First-principles data

HfMoO5 (space group Pmn21), at 6 GPa; PBEsol (remark: doubtful); directionally averaged hole effective mass (harmonic mean): 3.147 m0
B1 strontium selenide; WC; directionally averaged hole effective mass (harmonic mean): 0.401 m0
Ta2BaLi2O7 (space group #139); vdW-DF-cx; directionally averaged hole effective mass (harmonic mean): 1.401 m0
Al6GaAs7 (space group #160), sheared by +1.12% between the [0001] and [1-100] axes; PBE; directionally averaged hole effective mass (harmonic mean): 0.215 m0; strain energy per atom: 0.326 meV atom⁻¹; shear stress τ: 0.399 GPa
AlY2N3 (space group #164), external pressure of 8 GPa; PBE; directionally averaged hole effective mass (harmonic mean): 0.419 m0
CuRb2SbCl6 (space group #164); PBE (remark: doubtful); directionally averaged hole effective mass (harmonic mean): 4.410 m0
TlGaSe2 (space group I222), +1% uniaxial strain along [010]; PBE; directionally averaged hole effective mass (harmonic mean): 0.540 m0; strain energy per atom: 0.205 meV atom⁻¹; stress along the uniaxial loading direction (positive for tension): 0.267 GPa
actinium tribromide (space group #176); rev-vdW-DF2 (remark: doubtful); directionally averaged hole effective mass (harmonic mean): 0.959 m0
NbTaK2O6 (space group #160); PBE (remark: doubtful); directionally averaged hole effective mass (harmonic mean): 1.595 m0
ZrGe2O6 (space group #21), with the lattice vectors of TiGe2O6; PBE (remark: doubtful); directionally averaged hole effective mass (harmonic mean): 2.538 m0
Cd5SSe2Te2 (space group #44); LDA; directionally averaged hole effective mass (harmonic mean): 0.110 m0
W2InCuO8 (space group #3), -1% axial strain in the [001] direction; r2SCAN (remark: doubtful); directionally averaged hole effective mass (harmonic mean): 2.963 m0